Calculated properties

Within r2SCAN, the 9 non-hydroxyl O atoms (those within 4 Å of the defect) at interstitial H (charge +1; as a hydroxyl; nearest metals Zn at 2.6 Å, In at 2.6 Å, In at 2.7 Å, Ga at 3.4 Å and Ga at 3.4 Å) in amorphous InGaZnO4 cooled from the melt at 270 K/ps (remark: not checked against measurements; a learned potential made the glass; without the cell's charged background, about 0.2 eV higher per unit of positive charge) is found to have a mean initial-state chemical shift in O 1s binding energy with respect to the same sites in the defect-free host of 0.14 eV.